compound & symmetry & case & measured & method & remark & result \\
\hline
Ru$_2$RhPt & P4mm & neutral Pt$_{Rh}$, 32-atom supercell & - & vdW-DF-cx & - & density of states within about 0.4 eV of the Fermi level 1.074 states/eV per atom \\
Nb$_5$Cu$_4$Si$_4$ & I4/m & Ag$_{Cu}$, 1 out of 12 & - & r2SCAN+SOC & - & density of states within about 0.4 eV of the Fermi level 0.319 states/eV per atom \\
Hf3TaS2Se6 & P2/m & - & - & rVV10 & - & density of states within about 0.4 eV of the Fermi level 0.311 states/eV per atom; shear modulus (Hill average) 24.94 GPa; Young's modulus (Hill average) 61.39 GPa; Poisson's ratio (Hill average) 0.231 \\
TaNb2Si6 & C222 & - & - & r²SCAN & - & density of states within about 0.4 eV of the Fermi level 0.294 states/eV per atom \\
W3VS4Se4 & Cm & neutral S-on-Se antisite (site 4 of 4), 24-atom cell & - & r²SCAN & - & density of states within about 0.4 eV of the Fermi level 0.279 states/eV per atom \\
SrCuSi$_3$ & I4mm & In$_{Si}$ (5-fold site), 1 out of 27 & - & vdW-DF2 & - & density of states within about 0.4 eV of the Fermi level 0.270 states/eV per atom \\
Ti$_8$FeCo$_3$In$_4$ & P1 & - & - & BEEF-vdW & - & density of states within about 0.4 eV of the Fermi level 0.910 states/eV per atom \\
CoAu3Al6 & P3m1 & neutral Co-on-Au antisite (next to 7 Al), 40-atom cell & - & r2SCAN+rVV10 & - & density of states within about 0.4 eV of the Fermi level 0.211 states/eV per atom \\
ordered Ta$_{0.25}$Nb$_{0.75}$Sn$_2$ & P422 & - & - & PBEsol & - & density of states within about 0.4 eV of the Fermi level 0.596 states/eV per atom; shear modulus (Hill average) 56.80 GPa; Young's modulus (Hill average) 145.1 GPa; highest zone-centre vibration of the computed cell 236.8 cm⁻¹; energy of mixing from TaSn2 and NbSn2 in the I4/mcm structure -0.946 meV/atom; Poisson's ratio (Hill average) 0.278 \\
BaLaZn$_2$Si$_2$ & P-3m1 & - & - & TM & - & density of states within about 0.4 eV of the Fermi level 0.533 states/eV per atom \\
Ta8Nb2C5 & P-1 & Ti substituting for Ta (site 1 of 4), 1 in 16 & - & r2SCAN+rVV10 & - & density of states within about 0.4 eV of the Fermi level 0.277 states/eV per atom \\
HfNi$_4$Al$_3$ & R-3m & Zn$_{Al}$ (8-fold site), 1 out of 12 & - & r2SCAN+SOC & - & density of states within about 0.4 eV of the Fermi level 0.509 states/eV per atom \\
ordered Hf$_{0.125}$Zr$_{0.25}$Ti$_{0.625}$N & R3m & C$_{N}$ (site 3 of 8), x_C = 12.5% & - & PBEsol & - & density of states within about 0.4 eV of the Fermi level 0.363 states/eV per atom \\
Fe$_2$Zr$_3$Si$_4$ & C2/m & Hf$_{Zr}$ (13-fold site), 1 out of 9 & - & SOGGA & - & density of states within about 0.4 eV of the Fermi level 0.559 states/eV per atom \\
ScMnAl & Imma & neutral Mn-on-Al antisite, 36-atom cell & - & r²SCAN & - & density of states within about 0.4 eV of the Fermi level 0.942 states/eV per atom; spin polarisation near the Fermi level -41.14 %; net spin moment of the cell 32.67 μB; largest spin moment on one atom 3.138 μB \\
PtInF$_6$ & P-1 & neutral Li$_{i}$, 32-atom supercell & - & LDA & - & density of states within about 0.4 eV of the Fermi level 0.337 states/eV per atom \\
ordered In$_{0.75}$Al$_{0.25}$As & R-3m & neutral Al$_{As}$ (next to 6 In), 32-atom supercell & - & r²SCAN & - & density of states within about 0.4 eV of the Fermi level 0.388 states/eV per atom \\
Ni$_4$AgIn & F-43m & Au$_{Ni}$, 1 out of 16 & - & HISS & not the ground state; doubtful & density of states within about 0.4 eV of the Fermi level 0.559 states/eV per atom \\
Y2Ge2Bi & P4/mbm & - & - & HSE06 & - & density of states within about 0.4 eV of the Fermi level 0.428 states/eV per atom \\
YScSb2 & R-3m & Ba substituting for Y, 1 in 7 & - & PBEsol & - & density of states within about 0.4 eV of the Fermi level 0.235 states/eV per atom \\
LaIrRhSb$_2$ & P4/nmm & neutral Sb$_{Rh}$, 30-atom supercell & - & r²SCAN & - & density of states within about 0.4 eV of the Fermi level 0.464 states/eV per atom \\
Fe$_4$PtPd & F-43m & Mn$_{Fe}$, 1 out of 16 & - & HSE06 & - & density of states within about 0.4 eV of the Fermi level 0.341 states/eV per atom; spin polarisation near the Fermi level -33.81 %; net spin moment of the cell 50.99 μB; largest spin moment on one atom 3.975 μB \\
ZnV2O4 & I41/amd & Bi substituting for V, 1 in 8 & - & LDA+U & - & density of states within about 0.4 eV of the Fermi level 0.059 states/eV per atom; spin polarisation near the Fermi level -0.41 %; net spin moment of the cell 2.005 μB; largest spin moment on one atom 1.796 μB \\
CrAg7 & Fm-3m & - & - & HSE06 & - & density of states within about 0.4 eV of the Fermi level 0.258 states/eV per atom; spin polarisation near the Fermi level -9.17 %; largest spin moment on one atom 4.290 μB \\
Y$_3$Al$_2$ & P4/mbm & neutral V$_{Y}$ (4-fold site), 30-atom supercell & - & PBEsol & - & density of states within about 0.4 eV of the Fermi level 1.185 states/eV per atom \\
antiperovskite La$_3$InO & Pm-3m & - & - & vdW-DF3-opt2 & - & density of states within about 0.4 eV of the Fermi level 0.688 states/eV per atom \\
MnPdNi & P-6m2 & - & - & HSE06 & - & density of states within about 0.4 eV of the Fermi level 0.297 states/eV per atom; spin polarisation near the Fermi level -29.82 %; largest spin moment on one atom 4.221 μB \\
Sc4CuC2Sb & P-6m2 & neutral Sb-on-Cu antisite, 32-atom cell & - & PBEsol & - & density of states within about 0.4 eV of the Fermi level 0.439 states/eV per atom \\
Pd$_{15}$CuIn$_4$ & P4/mmm & - & - & PBEsol & - & density of states within about 0.4 eV of the Fermi level 0.800 states/eV per atom \\
Sr$_3$Zn$_{11}$ & C2/m & neutral O$_{i}$, 28-atom supercell & - & r²SCAN & - & density of states within about 0.4 eV of the Fermi level 0.336 states/eV per atom \\
triiron silicide & Fm-3m & - & ordered moment = 2.3 μB (D03, for Fe, B site, approximate, neutron diffraction) & HSEsol & - & density of states within about 0.4 eV of the Fermi level 0.573 states/eV per atom; spin polarisation near the Fermi level -59.47 %; largest spin moment on one atom 2.850 μB \\
La2Au4Ga3Al & C222 & Pd substituting for Au (site 2 of 3), 1 in 12 & - & r2SCAN-L & - & density of states within about 0.4 eV of the Fermi level 0.521 states/eV per atom \\